DFT results

| Formula | Case | Theory | Remark | Result |
|---|---|---|---|---|
| P63mc phase of ZnO incorporating 2.6×10²¹ Tl atoms per cm³ in place of 6.25% of its Zn atoms | periodic array of neutral dopants, at the undoped r2SCAN lattice, no spin-orbit coupling | DFT (r2SCAN) | the same calculation in HSE06 missed its lab check | calculated E_g(charged) − E_g(neutral) for the undoped host with as many extra electrons in jellium -0.057 eV; blue shift of the absorption edge of the undoped host at the same electron concentration in jellium 1.958 eV; optical effective mass m*_opt of the dopant-free host with as many extra electrons and a uniform neutralizing background 0.583 m0; Drude plasma frequency of the pristine host with the same electron concentration and a uniform compensating background 2.50 eV |
| Zn₂SnO₄ (P₄₁₂₂):Cl_O 3.12%, 1.5×10²¹ cm⁻³ | periodic array of neutral dopants, site beside 3 Zn and 1 Sn, at the undoped r2SCAN lattice, site symmetry 1, no spin-orbit coupling | HSE06 on r2SCAN geometries | this method missed its lab check | calculated E_g(charged) − E_g(neutral) for the undoped host with as many extra electrons in jellium -0.165 eV; blue shift of the absorption edge of the undoped host at the same electron concentration in jellium 1.274 eV; optical effective mass m*_opt of the dopant-free host with as many extra electrons and a uniform neutralizing background 0.440 m0; Drude plasma frequency of the pristine host with the same electron concentration and a uniform compensating background 2.20 eV |
| GaAs (F-43m) with a substitutional mercury concentration of 1.4×10²¹ cm⁻³ (6.25% of the gallium sublattice) | periodic array of neutral dopants, at the undoped r2SCAN lattice, no spin-orbit coupling | TASK on r2SCAN geometries | the same calculation in HSE06 missed its lab check | calculated shift in band-gap energy when the undoped host is given as many holes, balanced by a uniform negative background charge 0.013 eV; shift of the absorption edge to higher energy in the dopant-free host with the same number of holes in jellium 0.648 eV; hole optical effective mass (undoped host, same hole concentration, jellium background) 0.429 m0; unscreened plasma energy E_p of the host crystal with the same hole density compensated by jellium instead of dopant ions 2.10 eV |
| Si₃Ge (space group P-4m2) in which Bi replaces 1.56% of the Ge atoms (1.9×10²⁰ cm⁻³) | ordered alloy, periodic array of neutral dopants, at the undoped r2SCAN lattice, no spin-orbit coupling | DFT (r2SCAN) | the same calculation in HSE06 missed its lab check | calculated E_g(charged) − E_g(neutral) for the undoped host with as many extra electrons in jellium 0.001 eV |
| ZnSe (F-43m) with a substitutional lithium concentration of 1.4×10²¹ cm⁻³ (6.25% of the zinc sublattice) | periodic array of neutral dopants, at the undoped r2SCAN lattice, no spin-orbit coupling | HSE06 on r2SCAN geometries | this method missed its lab check | calculated shift in band-gap energy when the undoped host is given as many holes, balanced by a uniform negative background charge 0.000 eV; shift of the absorption edge to higher energy in the dopant-free host with the same number of holes in jellium 0.448 eV; hole optical effective mass (undoped host, same hole concentration, jellium background) 0.691 m0; unscreened plasma energy E_p of the host crystal with the same hole density compensated by jellium instead of dopant ions 1.66 eV |
| R3m-structured InGaZnO₄ with 4.9×10²⁰ Ge atoms per cubic centimeter in place of 4% of its Zn atoms | crystal with Ga and Zn in separate layers, periodic array of neutral dopants, at the undoped r2SCAN lattice, no spin-orbit coupling | LAK on r2SCAN geometries | the same calculation in HSE06 missed its lab check | calculated E_g(charged) − E_g(neutral) for the undoped host with as many extra electrons in jellium 0.012 eV; blue shift of the absorption edge of the undoped host at the same electron concentration in jellium 1.133 eV; optical effective mass m*_opt of the dopant-free host with as many extra electrons and a uniform neutralizing background 0.415 m0; Drude plasma frequency of the pristine host with the same electron concentration and a uniform compensating background 1.81 eV |
| SiGe (F-43m) with a substitutional cadmium concentration of 1.5×10²¹ cm⁻³ (6.25% of the germanium sublattice) | ordered alloy, periodic array of neutral dopants, at the undoped r2SCAN lattice, no spin-orbit coupling | DFT (r2SCAN) | the same calculation in HSE06 missed its lab check | calculated shift in band-gap energy when the undoped host is given as many holes, balanced by a uniform negative background charge 0.064 eV; hole optical effective mass (undoped host, same hole concentration, jellium background) 0.394 m0; unscreened plasma energy E_p of the host crystal with the same hole density compensated by jellium instead of dopant ions 3.20 eV |
| Br_S-doped wurtzite CdS (P63mc, 1.39% of S sites, 2.8×10²⁰ cm⁻³) | periodic array of neutral dopants, at the undoped r2SCAN+rVV10 lattice, no spin-orbit coupling | DFT (r2SCAN) | the same calculation in HSE06 missed its lab check | calculated E_g(charged) − E_g(neutral) for the undoped host with as many extra electrons in jellium -0.008 eV; blue shift of the absorption edge of the undoped host at the same electron concentration in jellium 0.762 eV; optical effective mass m*_opt of the dopant-free host with as many extra electrons and a uniform neutralizing background 0.304 m0; Drude plasma frequency of the pristine host with the same electron concentration and a uniform compensating background 1.12 eV |
| ZnO (P63mc) with Ta on 1.39% of the Zn sites (5.9×10²⁰ cm⁻³) | periodic array of neutral dopants, at the undoped r2SCAN lattice, site symmetry 3m, no spin-orbit coupling | TASK on r2SCAN geometries | the same calculation in HSE06 missed its lab check; another form is close in energy, and other methods may prefer it | calculated E_g(charged) − E_g(neutral) for the undoped host with as many extra electrons in jellium -0.029 eV; blue shift of the absorption edge of the undoped host at the same electron concentration in jellium 0.857 eV; optical effective mass m*_opt of the dopant-free host with as many extra electrons and a uniform neutralizing background 0.397 m0; Drude plasma frequency of the pristine host with the same electron concentration and a uniform compensating background 1.43 eV |
| BAs (F-43m) with a substitutional beryllium concentration of 2.3×10²¹ cm⁻³ (6.25% of the boron sublattice) | periodic array of neutral dopants, at the undoped r2SCAN lattice, no spin-orbit coupling | HSE06 on r2SCAN geometries | this method missed its lab check | calculated shift in band-gap energy when the undoped host is given as many holes, balanced by a uniform negative background charge -0.035 eV; hole optical effective mass (undoped host, same hole concentration, jellium background) 0.374 m0; unscreened plasma energy E_p of the host crystal with the same hole density compensated by jellium instead of dopant ions 2.90 eV |
| α-Ga₂O₃ (R-3c) doped with Zr on 6.25% of the Ga sites (2.6×10²¹ cm⁻³) | periodic array of neutral dopants, at the undoped r2SCAN lattice, no spin-orbit coupling | HSE06 on r2SCAN geometries | this method missed its lab check | calculated E_g(charged) − E_g(neutral) for the undoped host with as many extra electrons in jellium -0.249 eV; optical effective mass m*_opt of the dopant-free host with as many extra electrons and a uniform neutralizing background 0.492 m0; Drude plasma frequency of the pristine host with the same electron concentration and a uniform compensating background 2.70 eV |
| Si3Ge (P-4m2) with Bi on 1.04% of the Si sites (3.8×10²⁰ cm⁻³) | ordered alloy, periodic array of neutral dopants, site beside 2 Si and 2 Ge, at the undoped r2SCAN lattice, site symmetry mm2, no spin-orbit coupling | HSE06 on r2SCAN geometries | this method missed its lab check; another form is close in energy, and other methods may prefer it | calculated E_g(charged) − E_g(neutral) for the undoped host with as many extra electrons in jellium -0.017 eV |
| hydrogen-doped rutile GeO₂ (P42/mnm), 1.04% O-site substitution, 7.5×10²⁰ cm⁻³ | periodic array of neutral dopants, at the undoped r2SCAN lattice, no spin-orbit coupling | LAK on r2SCAN geometries | the same calculation in HSE06 missed its lab check | calculated E_g(charged) − E_g(neutral) for the undoped host with as many extra electrons in jellium 0.003 eV; blue shift of the absorption edge of the undoped host at the same electron concentration in jellium 1.027 eV; optical effective mass m*_opt of the dopant-free host with as many extra electrons and a uniform neutralizing background 0.415 m0; Drude plasma frequency of the pristine host with the same electron concentration and a uniform compensating background 1.57 eV |
| AlSb (F-43m) with a substitutional silicon concentration of 1.1×10²¹ cm⁻³ (6.25% of the antimony sublattice) | periodic array of neutral dopants, at the undoped r2SCAN+rVV10 lattice, no spin-orbit coupling | LAK on r2SCAN geometries | the same calculation in HSE06 missed its lab check | calculated shift in band-gap energy when the undoped host is given as many holes, balanced by a uniform negative background charge 0.028 eV; hole optical effective mass (undoped host, same hole concentration, jellium background) 0.449 m0; unscreened plasma energy E_p of the host crystal with the same hole density compensated by jellium instead of dopant ions 1.81 eV |
| germanium-doped Zn₂SnO₄ (P₄₁₂₂) with Ge substituting on 3.12% of Zn sites (7.7×10²⁰ cm⁻³) | periodic array of neutral dopants, site beside 6 O, at the undoped r2SCAN lattice, site symmetry 2, no spin-orbit coupling | DFT (r2SCAN) | the same calculation in HSE06 missed its lab check; another form is close in energy, and other methods may prefer it | calculated E_g(charged) − E_g(neutral) for the undoped host with as many extra electrons in jellium -0.021 eV; blue shift of the absorption edge of the undoped host at the same electron concentration in jellium 1.361 eV; optical effective mass m*_opt of the dopant-free host with as many extra electrons and a uniform neutralizing background 0.469 m0; Drude plasma frequency of the pristine host with the same electron concentration and a uniform compensating background 2.13 eV |
| F-43m InSb host with magnesium incorporated at 6.25% of the indium lattice positions (9.0×10²⁰ cm⁻³) | periodic array of neutral dopants, at the undoped r2SCAN+rVV10 lattice, no spin-orbit coupling | LAK on r2SCAN geometries | the same calculation in HSE06 missed its lab check | calculated shift in band-gap energy when the undoped host is given as many holes, balanced by a uniform negative background charge -0.004 eV; shift of the absorption edge to higher energy in the dopant-free host with the same number of holes in jellium 0.595 eV; hole optical effective mass (undoped host, same hole concentration, jellium background) 0.408 m0; unscreened plasma energy E_p of the host crystal with the same hole density compensated by jellium instead of dopant ions 1.75 eV |